DFT results

magnesium orthosilicate (Mg2SiO4) (space group P-3m1, no. 164), Ir-for-Mg substitution (Ir_Mg) (site 1 of 2), 1 in 12 by MS2 → computed width of the largest electronic gap close to EF 2.384 eV, computed E_gap (HOMO-LUMO) 0.000 eV [expt.: undoped Mg2SiO4 (forsterite, Pnma): band gap 8.4 eV (single crystal)]
ordered Hf0.75Zr0.25S1.75Se0.25 (space group P3m1, no. 156), neutral vacancy on the S sublattice (V_S) (site 4 of 7), 36-atom cell by rVV10 → computed width of the largest electronic gap close to EF 0.424 eV, computed E_gap (HOMO-LUMO) 0.000 eV
As2SSe2 (space group P-1) by HSE06+D3(BJ) → computed width of the largest electronic gap close to EF 1.013 eV, computed E_gap (HOMO-LUMO) 1.013 eV [expt.: As2SSe2 (amorphous): optical gap 1.94 eV]
ordered AlP0.125As0.625Sb0.25 (space group Cm, no. 8) by DFT-HSE06 → computed width of the largest electronic gap close to EF 1.082 eV, computed E_gap (HOMO-LUMO) 1.082 eV
TiHf2SiO8 (space group I-4m2, no. 119) by MS1 → computed width of the largest electronic gap close to EF 4.194 eV, computed E_gap (HOMO-LUMO) 4.194 eV
TiS2I2, V substituting for Ti in a sheet, 1 in 8 by DFT-HSE06 → computed width of the largest electronic gap close to EF 1.798 eV, computed E_gap (HOMO-LUMO) 1.798 eV, net magnetic moment of the simulation cell (spin only) 1 Bohr magnetons, maximum local spin moment 1.421 Bohr magnetons
calcium orthogermanate (Ca2GeO4) (space group Fddd, no. 70), Al-for-Ge substitution (Al_Ge), 1 in 6 by DFT-HSE06 → computed width of the largest electronic gap close to EF 4.418 eV, computed E_gap (HOMO-LUMO) 0.640 eV, net magnetic moment of the simulation cell (spin only) 1 Bohr magnetons, maximum local spin moment 0.210 Bohr magnetons
Ba5Bi2O2 (space group P4/mmm), As substituting for Bi (12-fold site), 1 in 8 by DFT-r2SCAN → computed width of the largest electronic gap close to EF 0.596 eV, computed E_gap (HOMO-LUMO) 0.596 eV
CaAl2O4 (space group P21/m) by TASK → computed width of the largest electronic gap close to EF 7.064 eV, computed E_gap (HOMO-LUMO) 7.064 eV
Cu2ZnSiS4 (space group Pmn21), Cd substituting for Zn, 1 in 4 by DD-PBE0 → computed width of the largest electronic gap close to EF 2.454 eV, computed E_gap (HOMO-LUMO) 2.454 eV [expt.: undoped Cu2ZnSiS4 (wurtz-stannite, Pmn21): band gap 2.97 eV (300 K, indirect)]
Ruddlesden-Popper barium orthostannate (space group I4/mmm, no. 139), Ni-for-Sn substitution (Ni_Sn), 1 in 5 by DFT-PBEsol → computed width of the largest electronic gap close to EF 1.552 eV, computed E_gap (HOMO-LUMO) 1.088 eV
chalcopyrite copper aluminum disulfide, Li-for-Cu substitution (Li_Cu), 1 in 10 by BEEF-vdW → computed width of the largest electronic gap close to EF 2.067 eV, computed E_gap (HOMO-LUMO) 2.067 eV [expt.: undoped CuAlS2 (chalcopyrite, I-42d): band gap 3.5 eV (direct)]
VTlCs2Se4 (space group I-42m, no. 121) by DFT-PBEsol → computed width of the largest electronic gap close to EF 1.493 eV, computed E_gap (HOMO-LUMO) 1.493 eV
SnSrP2O8 (space group C2/m, no. 12) by DFT-HSE06 → computed width of the largest electronic gap close to EF 5.763 eV, computed E_gap (HOMO-LUMO) 5.763 eV [expt.: SnSrP2O8 (phase not stated): optical gap 3.76 eV (UV absorption edge, UV-Vis absorption)]
Zn6S3Se2Te (space group Cm), neutral Te interstitial, 36-atom cell by DFT-PBEsol → computed width of the largest electronic gap close to EF 0.942 eV, computed E_gap (HOMO-LUMO) 0.942 eV
2H-tin disulfide (space group P-3m1, no. 164) by DFT-PBEsol → computed width of the largest electronic gap close to EF 1.276 eV, computed E_gap (HOMO-LUMO) 1.276 eV [expt.: band gap 2.3 eV (hexagonal)]
Sn3TiS5Se3 (space group Pm, no. 6) by HSE06+D3(BJ) → computed width of the largest electronic gap close to EF 0.305 eV, computed E_gap (HOMO-LUMO) 0.305 eV
ordered MoSe0.75Te1.25 (space group Pm, no. 6) by DFT (LDA) → computed width of the largest electronic gap close to EF 0.583 eV, computed E_gap (HOMO-LUMO) 0.583 eV
TaLaBa2O6 (space group R-3, no. 148), Sr-for-Ta substitution (Sr_Ta), 1 in 4 by N12 → computed width of the largest electronic gap close to EF 3.056 eV, computed E_gap (HOMO-LUMO) 0.079 eV
Fr2AsCl5 (space group I4mm, no. 107), Br-for-Cl substitution (Br_Cl) (site 2 of 2), 1 in 20 by r2SCANh → computed width of the largest electronic gap close to EF 4.088 eV, computed E_gap (HOMO-LUMO) 4.088 eV
La2GeBr2 (space group P-3m1, no. 164), Sn-for-Ge substitution (Sn_Ge), 1 in 7 by HSE06+D3(BJ) → computed width of the largest electronic gap close to EF 0.541 eV, computed E_gap (HOMO-LUMO) 0.541 eV
Cs2MgMnCl6 (space group I4/mmm), Br substituting for Cl, 1 in 18 by AM05 → computed width of the largest electronic gap close to EF 2.335 eV, computed E_gap (HOMO-LUMO) 2.335 eV
chalcopyrite AgInS2 (space group I-42d), Na substituting for Ag, 25% Na by SCAN0 → computed width of the largest electronic gap close to EF 2.716 eV, computed E_gap (HOMO-LUMO) 2.716 eV [expt.: undoped AgInS2 (tetragonal chalcopyrite, I-42d): band gap 1.87 eV]
Na2SnF6 (space group P-31m), Cl substituting for F, 1 in 36 by HISS (remark: doubtful: the cell isn't fully relaxed) → computed width of the largest electronic gap close to EF 7.099 eV, computed E_gap (HOMO-LUMO) 7.099 eV